Computed values

With PBEsol, we obtain for the solute Pd on the (111) surface of Cu (Fm-3m) (unreconstructed, with the A step (close-packed, with a square microfacet), on the vicinal (557) surface with terraces 12.4 Å wide, one Pd per 7.6 Å of step, with Pd as an adatom on the terrace, in an fcc hollow) a z − z(unrelaxed terrace) of 1.85 Å and a minimum Pd-Cu distance of 2.43 Å.